First-principles data

PBEsol, with HSE06's band energies gives S2 Sm1 Tl1 in R-3m (carriers: both) a HSE06 electron DOS effective mass of 3.11 m_e, a mobility of holes along the most favourable axis, computed using full matrix elements of 120 cm2/V·s, a μ<sub>p</sub> in the basal plane of a uniaxial (tetragonal, trigonal or hexagonal) crystal of 78 cm2/V·s, a μ<sub>p</sub> ∥ c (uniaxial crystal) of 120 cm2/V·s, a μ(m*<sub>DOS</sub>/m<sub>0</sub>)^(3/2) for holes of 19 cm2/V·s and a hole momentum relaxation time of 18 fs.

r2SCAN+rVV10 with independent particles and r2SCAN+rVV10's gap, where absorption reaches 1 per μm gives vacancy-ordered double perovskite Cs<sub>2</sub>SnBr<sub>6</sub> in Fm-3m a photon energy at which the absorption coefficient reaches 1 μm⁻¹ of 2.09 eV.

r²SCAN predicts that Br3 Ca1 Tl1 in Cmcm has a static k value of 11.6.

r2SCAN+rVV10 predicts that Ga3 I12 Li1 Na2 in P2<sub>1</sub>2<sub>1</sub>2<sub>1</sub> has a cell volume per atom of 38.4 Å³ per atom.

PET-OMat, Reuss's bound at 300 K (on a structure that the potential relaxed and DFT didn't) gives Y<sub>2</sub>CoCH<sub>2</sub> in Immm a MLIP-predicted bulk modulus (Reuss average) at room temperature of 93 GPa.

GGA-PBEsol predicts that Bi1 C1 Pb1 Sc4 in I4mm has a density of 6.83 g/cc and a density of states at the Fermi level of 0.71 per eV per atom.

r2SCAN+rVV10 predicts that Mg2 Ru1 Y2 in I4/mmm has a degree of current spin polarization (negative when minority-spin dominated) of 0.0 %, an rms group velocity of electrons at the Fermi energy of 6.31 10⁵ m/s, a min. plasma freq. over all directions of 4.17 eV, a ρλ of 16.0 10⁻¹⁶ Ω m², a resistivity times electron mean free path along the axis where the product is smallest of 11.4 10⁻¹⁶ Ω m² and a ρλ along the worst axis of 19.9 10⁻¹⁶ Ω m².

r2SCAN+rVV10 gives Ra2LaI2Br5 in P21/m a net magnetic moment μ of 0.00 μB/atom.

r²SCAN gives Cu1 Ga1 I4 in Pban an effective hole mass m<sub>h</sub>* along the direction of largest mass of 2.18 m_e, an energy separation between the highest and second-highest valence bands at the VBM k-point of 0.02 eV, a minimum energy separation to the next conduction band for states near the CBM of 0.48 eV, a closest approach in energy of the top valence band to the next lower band around the VBM of 0.00 eV, an energy of the lowest opposite-spin conduction state above the conduction band minimum of 0.00 eV and an energy separation between the VBM and the opposite-spin valence band edge of 0.00 eV.

PBE linear response gives As2 Mn1 Ni1 in P-3m1 (transition: Néel) a Weiss temperature from linear-response exchange parameters of 288 K, a magnon bandwidth from linear-response theory of 157 meV and a magnon velocity from linear response of 25.8 km s⁻¹.

r2SCAN+rVV10 gives Ag2 Cl5 K3 in Imm2 a formation enthalpy of -1.61 eV/atom.

r²SCAN gives CaYN3 in Cm a net magnetic moment μ of 0.00 μB/atom.